## MnPtCo$_2$ in P4/mmm, tetragonal
rMS-RPBEl results
net moment: 1.74 μB/atom

## V$_2$Nb$_2$Ge$_3$ in R$\bar{3}$m, rhombohedral, at the lattice parameters of Ti$_2$Nb$_2$Ge$_3$
DFT (r2SCAN) results
net moment: 0.47 μB/atom

## C$_{10}$H$_{12}$Br$_2$CuN$_4$O$_2$ in P$\bar{1}$, triclinic, under 1 GPa pressure
optB86b-vdW results
net moment: 0.03 μB/atom

## Na$_2$CoS$_2$ in Ibam, orthorhombic
rMS-RPBEl results
net moment: 0.60 μB/atom

## Ca3Fe2O5Cl2 in I4/mmm
mBEEF results
net moment: 0.79 μB/atom

## CoPd$_2$ in Immm, orthorhombic, +2.25% equibiaxial strain in (001), other strain components zero
DFT (r2SCAN) results
net moment: 0.92 μB/atom

## BaSrCaFeO6 in P42/mmc
HISS results
net moment: 0.40 μB/atom

## Y$_2$IrCo in P4/mmm, tetragonal
DFT-PBEsol results
net moment: 0.11 μB/atom

## ReRuFeAl in F-43m
DFT (LDA) results
net moment: 0.38 μB/atom

## Mn$_2$Au$_4$Pd$_3$ in C2/m, monoclinic
DFT-PBEsol results
remark: not the ground state
net moment: 0.95 μB/atom

## TaCo$_2$ in Fd$\bar{3}$m, cubic, +0.75% equibiaxial strain in (001)
DFT-PBEsol results
net moment: 0.20 μB/atom

## W2FeB2 in P4/mbm, +0.5% uniaxial strain along [001]
PBEsol+SOC results
net moment: 0.33 μB/atom

## C$_6$H$_{14}$Cl$_4$CoAs$_2$ in P2$_1$/c, monoclinic
SCAN+rVV10 results
net moment: 0.11 μB/atom

## HfCo$_3$B$_2$ in P6/mmm, hexagonal, at the lattice parameters of VCo$_3$B$_2$
hybrid DFT (HSE06) results
net moment: 0.23 μB/atom

## Ba$_2$IrO$_4$ in P4/mmm, tetragonal
DFT (r2SCAN) results
net moment: 0.00 μB/atom

## HNiOF in R3m, rhombohedral, collinear uudd ordering
AM05 results
net moment: 0.00 μB/atom